DFT results

GaAs (space group F-43m), ordered alloy with Y on 1 of 8 Ga sites, neutral Ga7YAs8 cell of symmetry F-43m, in tension along [111], other stresses relaxed by r²SCAN → d(Ga–As) of the most stretched bond at tensile strain ε = 12.5% 2.963 angstrom, d(Ga–As) of the most stretched bond at tensile strain ε = 13.8% 3.069 angstrom, d(Ga–As) of the most stretched bond at tensile strain ε = 15% 3.256 angstrom
amorphous ternary oxide containing gallium and zinc in a mole ratio of 5 to 1, Ga atom (bonded to 5 O; 2.61 Å from the defect) at an O vacancy holding two H (charge 0; as two H on metals; the missing O was bonded to 2 Ga and 2 Zn; nearest metals Zn at 1.8 Å, Ga at 2.0 Å, Ga at 2.1 Å, Zn at 2.3 Å and Ga at 3.3 Å) by r²SCAN (remark: such values missed their lab check; a learned potential made the glass) → quadrupole interaction constant C_Q of the ⁷¹Ga nucleus 23.2 MHz, quadrupole asymmetry parameter η 0.63
free-standing (110) slab of tetragonal (P42/nmc) HfO2 with 2 cation layers, clean slab with symmetry constraints, indexed to a 3.6 × 3.6 × 5.2 Å bulk cell by HSE06 on r2SCAN+rVV10 geometries (remark: not checked against measurements; keeps its phase only while its symmetry is held; the k-mesh can miss a band edge) → ionization energy averaged over both surfaces 6.85 eV, E_vac − E_CBM averaged over both faces 3.68 eV, theoretical energy band gap (counting any surface states) 3.17 eV
the gas-phase reaction [Ga(NCO)3]2 → 2 Ga(NCO)3 by r2SCAN-D4//PBE0-D3(BJ) (remark: not checked against measurements) → Δ_dissH(298 K) 154.2 kJ mol⁻¹